DFT results

Compound	Symmetry	Functional	Result
La2CuGaS5	Cmc21	DFT-r2SCAN	field gradient Vzz (Cu) 7.66 ×10²¹ V/m²; field gradient's asymmetry (Cu) 0.10; quadrupole coupling size (Cu) 40.8 MHz; highest NQR line (Cu) 20.4 MHz; field gradient Vzz (Ga) -2.56 ×10²¹ V/m²; field gradient's asymmetry (Ga) 0.97
C₁₄H₃₂MgN₁₀O₁₆	P1̄	r²SCAN + spin-orbit coupling	r2SCAN gap with the coupling 2.00 eV
AgCu2TeSe	P21/m	DFT-r2SCAN	permittivity at 633 nm (ε1) 4.5; permittivity at 633 nm (ε2) 1.1
Sc3Pt2Ga3	P-62m	DFT-r2SCAN	states at Fermi level with spin-orbit coupling 0.50 per eV per atom